According to MACE-MPA-0 (machine-learned potential), WGeSi (Cmmm) has a lowest optical phonon at the zone centre (negative if imaginary) of 115.9 cm⁻¹.

According to DFT (LDA), TiSiO4 (Cmmm) has a lowest optical phonon at the zone centre (negative if imaginary) of 109.2 cm⁻¹.

At the PET-OMat-S (machine-learned potential) level, ordered LiCl0.75Br0.25 (R-3m) shows a lowest optical phonon at the zone centre (negative if imaginary) of 59.29 cm⁻¹.

At the DFT-PBE level, TaNbGa6 (C2/m) shows a lowest optical phonon at the zone centre (negative if imaginary) of 82.81 cm⁻¹.

At the MACE-MPA-0 (machine-learned potential) level, ordered Mg0.25Cd0.25Zn0.5Te (Cm) shows a lowest optical phonon at the zone centre (negative if imaginary) of 32.45 cm⁻¹.

According to DFT-PBE, YTaO4 (P21/c) has a lowest optical phonon at the zone centre (negative if imaginary) of 54.91 cm⁻¹, a mean electronic relative permittivity of 4.955 and a long-wavelength refractive index (mean over directions) of 2.226.

At the PET-OMat-S (machine-learned potential) level, RuPtGeSi (P21) shows a lowest optical phonon at the zone centre (negative if imaginary) of 57.18 cm⁻¹.

According to DFT-PBEsol, Tl3Br2I (P-6m2) has a lowest optical phonon at the zone centre (negative if imaginary) of 28.97 cm⁻¹, a mean electronic relative permittivity of 5.630 and a long-wavelength refractive index (mean over directions) of 2.373.

At the DFT-PBE level, MgGeN2 (P3m1) shows a lowest optical phonon at the zone centre (negative if imaginary) of 156.6 cm⁻¹.

At the SevenNet-l3i5 (machine-learned potential) level, MgBe3O4 (P3m1) shows a lowest optical phonon at the zone centre (negative if imaginary) of 122.5 cm⁻¹.

According to PET-OMat-S (machine-learned potential), NiCuSe2S2 (P2/m) has a lowest optical phonon at the zone centre (negative if imaginary) of 37.63 cm⁻¹.

According to PET-MAD-S 1.6 (machine-learned potential), RbC8 (P6/mmm) has a lowest optical phonon at the zone centre (negative if imaginary) of 58.77 cm⁻¹.

According to SevenNet-0 (machine-learned potential), MnFe5 (C2/m) has a lowest optical phonon at the zone centre (negative if imaginary) of 80.67 cm⁻¹.

According to PET-OMat-S (machine-learned potential), Ge2BiSbTe5 (Cm) has a lowest optical phonon at the zone centre (negative if imaginary) of -68.77 cm⁻¹.

According to SevenNet-l3i5 (machine-learned potential), ZrTiGeSi3 (C2) has a lowest optical phonon at the zone centre (negative if imaginary) of 113.5 cm⁻¹.

According to PBE+D3(BJ), ordered InSe0.75S0.25 (Cm) has a lowest optical phonon at the zone centre (negative if imaginary) of 39.79 cm⁻¹.

According to PET-OMAD-S (machine-learned potential), HgTeWO6 (P-421m) has a lowest optical phonon at the zone centre (negative if imaginary) of 37.94 cm⁻¹.

At the MACE-MPA-0 (machine-learned potential) level, FeW3 (Fm-3m) shows a lowest optical phonon at the zone centre (negative if imaginary) of 138.7 cm⁻¹.

According to MACE-MPA-0+D3(BJ) (machine-learned potential), ordered Sb2S1.5Te1.5 (Cm) has a lowest optical phonon at the zone centre (negative if imaginary) of 45.56 cm⁻¹.

According to DFT-PBE, Nb3Al8 (C2/m) has a lowest optical phonon at the zone centre (negative if imaginary) of 121.6 cm⁻¹.

According to PET-OMat-S (machine-learned potential), Ni2GaSb (Pmn21) has a lowest optical phonon at the zone centre (negative if imaginary) of 79.20 cm⁻¹.

According to PET-MAD-S 1.6 (machine-learned potential), ordered InP0.4Sb0.6 (Imm2) has a lowest optical phonon at the zone centre (negative if imaginary) of 40.16 cm⁻¹.

At the MACE-MPA-0 (machine-learned potential) level, MgMn2Ir (Ama2) (remark: not the ground state) shows a lowest optical phonon at the zone centre (negative if imaginary) of 66.35 cm⁻¹.

At the PET-OMat-S (machine-learned potential) level, ordered Mg0.4Hg0.2Zn0.4Te (R3m) shows a lowest optical phonon at the zone centre (negative if imaginary) of 19.45 cm⁻¹.